Crystal; Space group; System; Theory; Remark; Result
β-Si3N4; -; Sb substitutional on Si, charge 0, spin 1/2, about Cs symmetry, nucleus: Si with 4 N at 1.67 to 1.74 Å, 3.07 Å from the atom with the most spin, mean of 2 alike; PBEsol on HSE06 geometries; this charge is never the stable one; spin density integrated over the atom's Voronoi cell 0.017 electrons
monoclinic HfO2; P21/c; C on O's site, charge +3, spin 1/2, on the O site with 3 Hf at a mean 2.08 Å, about C1 symmetry, nucleus: C with 2 O at 1.38 to 1.40 Å and 3 Hf at 2.31 to 2.63 Å, part of the defect and with the most spin; r2SCAN on HSE06 geometries; -; spin density integrated over the atom's Voronoi cell 0.542 electrons
4H-SiC; -; complex formed by a Si monovacancy and a F interstitial defect, 4H polytype, charge -2, spin 1/2, on the quasi-cubic site of Si, about Cs symmetry, nucleus: Si with 4 C at 1.83 to 1.90 Å, 1.83 Å from the atom with the most spin; hybrid DFT (HSE06); -; "spin density integrated over the atom's Voronoi cell 0.016 electrons; local s-channel spin population (PAW-sphere projection) -0.004 electrons; spin-up minus spin-down p occupation in the atom's PAW sphere -0.008 electrons; integrated d spin density inside the atomic PAW sphere 0.014 electrons"
anatase (TiO2); -; Cu substitutional on Ti, charge -1, spin 1, about D2d symmetry, nucleus: Ti with 6 O at 1.87 to 1.98 Å, 3.74 Å from the atom with the most spin, mean of 4 alike; hybrid DFT (HSE06); -; "spin density integrated over the atom's Voronoi cell 0.015 electrons; local s-channel spin population (PAW-sphere projection) 0.001 electrons; spin-up minus spin-down p occupation in the atom's PAW sphere 0.002 electrons; integrated d spin density inside the atomic PAW sphere 0.016 electrons"
Si-I; -; Fe substitutional, charge -1, spin 5/2, about Td symmetry, nucleus: Si with 3 Si at 2.34 Å and 1 Fe at 2.39 Å, 2.39 Å from the atom with the most spin, mean of 4 alike; DD-PBE0 on HSE06 geometries; -; spin density integrated over the atom's Voronoi cell 0.142 electrons
diamond-cubic Ge; Fd-3m; vacancy of Ge, at the measured lattice, charge -1, spin 1/2, about Cs symmetry, nucleus: Ge with 3 Ge at 2.51 to 2.53 Å, 3.35 Å from the atom with the most spin; PBEsol on HSE06 geometries; "probably depends on the cell's size; sensitive to the k-mesh"; spin density integrated over the atom's Voronoi cell 0.009 electrons
alpha-quartz SiO2; -; Pt substitutional on Si, charge +1, spin 1/2, about C2 symmetry, nucleus: Si with 4 O at 1.60 to 1.62 Å, 5.63 Å from the atom with the most spin, mean of 2 alike; r2SCAN on HSE06 geometries; the ground state is unsure; spin density integrated over the atom's Voronoi cell 0.000 electrons
monoclinic ZrO2; P21/c, No. 14; O monovacancy, charge +1, spin 1/2, on the O site with 3 Zr at a mean 2.09 Å, about C1 symmetry, nucleus: Zr with 6 O at 2.04 to 2.26 Å, with the most spin; hybrid DFT (HSE06); -; "spin density integrated over the atom's Voronoi cell 0.269 electrons; local s-channel spin population (PAW-sphere projection) 0.020 electrons; spin-up minus spin-down p occupation in the atom's PAW sphere 0.007 electrons; integrated d spin density inside the atomic PAW sphere 0.095 electrons; atomic f spin population ρ_f (PAW sphere) 0.001 electrons"
ordered Hf0.5Zr0.5O2; Pc, No. 7; N interstitial defect, polar orthorhombic phase, Hf and Zr in alternate (001) planes, charge -2, spin 1/2, about C1 symmetry, nucleus: Hf with 8 O at 2.06 to 2.34 Å, 4.07 Å from the atom with the most spin; hybrid DFT (HSE06); this charge is never the stable one; "spin density integrated over the atom's Voronoi cell 0.020 electrons; local s-channel spin population (PAW-sphere projection) 0.001 electrons; spin-up minus spin-down p occupation in the atom's PAW sphere 0.002 electrons; integrated d spin density inside the atomic PAW sphere 0.020 electrons"
Si2N2O; Cmc21; N on O's site, charge +1, spin 1, about Cs symmetry, nucleus: Si with 1 O at 1.62 Å and 3 N at 1.71 to 1.74 Å, 3.57 Å from the atom with the most spin, mean of 2 alike; r2SCAN on HSE06 geometries; HSE06, which gave the structure, may spread the hole too far; spin density integrated over the atom's Voronoi cell 0.000 electrons
hexagonal La2O3; P-3m1, No. 164; O self-interstitial, charge -1, spin 1/2, about C2h symmetry, nucleus: La with 8 O at 2.35 to 2.85 Å, 2.65 Å from the atom with the most spin, mean of 4 alike; PBEsol on HSE06 geometries; this charge is never the stable one; spin density integrated over the atom's Voronoi cell -0.004 electrons
zircon (ZrSiO4); -; N substitutional on O, charge 0, spin 1/2, about Cs symmetry, nucleus: O with 1 Si at 1.62 Å and 2 Zr at 2.13 to 2.27 Å, 2.81 Å from the atom with the most spin, mean of 2 alike; r2SCAN on HSE06 geometries; -; spin density integrated over the atom's Voronoi cell 0.016 electrons
zinc-blende Si0.5Ge0.5; -; Fe interstitial defect, an ordered alloy, charge 0, spin 1, about Td symmetry, nucleus: Ge with 4 Si at 2.40 Å, 4.8 Å from the atom with the most spin, mean of 4 alike; hybrid DFT (HSE06); -; "spin density integrated over the atom's Voronoi cell 0.000 electrons; local s-channel spin population (PAW-sphere projection) -0.002 electrons; spin-up minus spin-down p occupation in the atom's PAW sphere 0.002 electrons"
hexagonal GaN; -; Ni interstitial defect, charge +2, spin 1, about C3v symmetry, nucleus: Ga with 4 N at 1.91 to 2.01 Å and 1 Ni at 2.63 Å, 2.63 Å from the atom with the most spin, mean of 3 alike; PBEsol on HSE06 geometries; -; spin density integrated over the atom's Voronoi cell -0.002 electrons
zinc-blende GaP; F-43m, No. 216; complex formed by a Ga monovacancy and a P monovacancy, charge -3, spin 1/2, about Cs symmetry, nucleus: Ga with 3 P at 2.39 to 2.41 Å, with the most spin; DD-PBE0 on HSE06 geometries; -; spin density integrated over the atom's Voronoi cell 0.387 electrons
sapphire (Al2O3); -; complex formed by an Al monovacancy and a H interstitial defect, charge 0, spin 1, about C1 symmetry, nucleus: O with 4 Al at 1.87 to 2.01 Å, 2.5 Å from the atom with the most spin; r2SCAN on HSE06 geometries; the ground state is unsure; spin density integrated over the atom's Voronoi cell 0.121 electrons
w-AlN; -; complex formed by an O substitutional on N and an Al monovacancy, charge +1, spin 3/2, about Cs symmetry, nucleus: Al with 4 N at 1.87 to 1.88 Å, 1.88 Å from the atom with the most spin, mean of 2 alike, the higher in isotropic coupling's size of 2 such; DD-PBE0 on HSE06 geometries; "a state with opposed spins is lower; the ground state is unsure"; spin density integrated over the atom's Voronoi cell 0.002 electrons